| Crystal | System | Theory | Remark | Result |
|---|---|---|---|---|
| freestanding (110)-oriented ZrO₂ thin film 8 cation layers thick, cut from the ferroelectric orthorhombic Pca2_1 phase | polar along c, both faces bare | HSE06 on r²SCAN+rVV10 geometries | not checked against measurements; the k-mesh can miss a band edge | Eea relative to the bulk conduction-band edge (mean of both sides) 1.27 eV |
| freestanding (111)-oriented Hf₀.₅Zr₀.₅O₂ thin film 8 cation layers thick, cut from the ferroelectric orthorhombic Pca2_1 phase | polar axis [001], Hf planes alternating with Zr planes, adsorbed F⁻ (positive face) and F on O sites (negative face), each at a coverage of 1 per 45 Å² | one-shot HSE06 on r²SCAN+rVV10 orbitals and geometries | not checked against measurements; the k-mesh can miss a band edge | electron affinity E_vac − EC (bulk EC, surface with positive bound polarization charge) 2.74 eV; EA (bulk band edge, negative polar face) 2.03 eV |
| a free-standing (111) film of 4 cation layers cut from monoclinic (P21/c) HfO2 | bare | r²SCAN+rVV10 | not checked against measurements; the k-mesh can miss a band edge | Eea relative to the bulk conduction-band edge (mean of both sides) 2.82 eV |
| anatase TiO₂ (001) (bulk I41/amd, free-standing slab, 6 cation layers) | 2×2 surface unit cell, area 57 Å², H₂O adsorbed on both sides, 8 on each | one-shot HSE06 on r²SCAN+rVV10 orbitals and geometries | not checked against measurements; some molecules are loosely bound and turn easily; sensitive to the arrangement of H; one-shot gaps come out too wide in this compound; the k-mesh can miss a band edge | electron affinity E_vac − EC (avg. of both sides) 3.00 eV; calculated electronic band gap (counting any surface states) 3.99 eV |